First-principles data

| compound | space group | case | functional | remark | vacuum work function [eV] |
|---|---|---|---|---|---|
| Pb4SnSeTe4(100) surface | Imm2 | d_slab = 6.9 Å | PBE | doubtful | 4.33 |
| ordered NiSe0.5S0.5(11-20) surface | P-6m2 | d_slab = 7.1 Å | BLYP | - | 4.62 |